Calculated properties

Compound & Symmetry & Case & Method & Theoretical band gap [eV] & experimental value \\
\hline
hexagonal Sn$_{2}$SbBr & P$\bar{6}$m2 & (11$\bar{2}$0) surface plane, 6.4 Å film & HSE06 hybrid DFT & 0.00 & - \\
tetragonal TlSe & I4/mcm & (101) surface plane, 7.8 Å film & DFT-LDA & 0.49 & bulk TlSe (I4/mcm): band gap 0.74 eV (298 K) \\